Computed values

| Compound | Symmetry | Functional | R(450 nm) [%] | R(550 nm) [%] | R(633 nm) [%] | R(650 nm) [%] |
|---|---|---|---|---|---|---|
| tetragonal AuGeSb2 | I-42d, no. 122 | r2SCAN+rVV10 | 43 | 40 | 44 | 44 |
| hexagonal ordered Mg0.5Zn0.5Au | P6_3/mmc, no. 194 | r²SCAN | 64 | 62 | 68 | 75 |